Crystal, Symmetry, Functional, Remark, E_f [eV per atom]
Ti3IrRh2, P4/mmm, MACE-MPA-0 (machine-learned potential), -, -0.8
Sn3Se4, C2/m, vdW-DF2, doubtful: it includes the strain energy of another functional's geometry, -0.3
HfZr2CoNi2Al3, Amm2, SevenNet-0 (machine-learned potential), doubtful: it relaxed to a cell whose proportions differ from the given one's by over 8%, -0.6
RuFeIrSi, F-43m, PET-OMat-S (machine-learned potential), -, -0.3
CsRbBr2F2, Cmcm, HSE06, -, -1.9
MnFeCo5, P2/m, HSE06, doubtful: it includes the strain energy of another functional's geometry, 0.1
RuCo2Ni2Al5, Amm2, r²SCAN, doubtful: it includes the strain energy of another functional's geometry, -0.7
Ni9Hf4Ti5, P31m, PBEsol, -, -0.4